DFT results

## orthorhombic CuMgPt2O6 [#65]
HSE results
theoretical bandgap: 2.30 eV

## rhombohedral Au2BiSb2 [#166]
r2SCAN+rVV10 results
bismuth electric field gradient (Vzz): 39.4 ×10²¹ V/m²
bismuth electric field gradient (EFG) asymmetry parameter: 0.00
modulus of the bismuth nuclear quadrupole coupling e²Qq/h: 402 MHz
position of the highest-frequency peak in the bismuth NQR spectrum: 67.0 MHz
antimony electric field gradient (Vzz): 12.5 ×10²¹ V/m²
antimony electric field gradient (EFG) asymmetry parameter: 0.00

## tetragonal ordered Mg0.5Zn0.5Te [#115]
r2SCAN+rVV10 results
energy separation ΔE to the next valence band: 0.00 eV

## monoclinic Ca2GaAl2 [#12]
r²SCAN results
shortest Ga–Al bond length: 2.64 Å
shortest Ca–Al bond length: 3.15 Å

## hexagonal Ag5Zn [#189]
r²SCAN results
Ag 4d projected DOS at the Fermi level (states/eV per Ag atom): 0.035
Zn 3d projected DOS at the Fermi level (states/eV per Zn atom): 0.004

## orthorhombic K2NaLuP2 [#72]
r2SCAN+rVV10 results
conduction-band effective mass: 1.00 mₑ

## orthorhombic YCdInS4 [#74]
r²SCAN results
theoretical lowest direct bandgap: 1.63 eV

## orthorhombic Fe2CoPt6 [#69]
r²SCAN results
average QTAIM charge of Fe: 0.94 e
average QTAIM charge of Co: 0.57 e
average QTAIM charge of Pt: -0.41 e

## AcNpN2I [P21/m]
r2SCAN+rVV10 shifted to the HSE06 gap results
long-wavelength index of refraction: 2.48
ε∞: 6.14
589 nm refractive index: 2.93
Δn(λ → ∞): 0.298
refractive-index anisotropy at 589 nm: 0.746
optical absorption edge at 1 μm⁻¹ (direct transitions only): 2.29 eV

## LaYGa6 [P4/mmm]
r²SCAN results
lanthanum electric field gradient (Vzz): 2.92 ×10²¹ V/m²
lanthanum electric field gradient (EFG) asymmetry parameter: 0.00
modulus of the lanthanum nuclear quadrupole coupling e²Qq/h: 14.6 MHz
position of the highest-frequency peak in the lanthanum NQR spectrum: 3.12 MHz
yttrium electric field gradient (Vzz): -2.01 ×10²¹ V/m²
yttrium electric field gradient (EFG) asymmetry parameter: 0.00

## hexagonal Pr3(BO3)2Cl3 [#176]
r²SCAN results
shortest B–O bond length: 1.37 Å
shortest Pr–O bond length: 2.44 Å
shortest Pr–Cl bond length: 2.89 Å

## hexagonal La2ZnSi3 [#187]
r²SCAN results
Re εr at 633 nm wavelength: -0.56
ε2 at 633 nm: 20